Calculated properties

formula  space group  method  net magnetic moment μ [μ_B/atom]
C  P6/mmm  r2SCAN+D3  0.0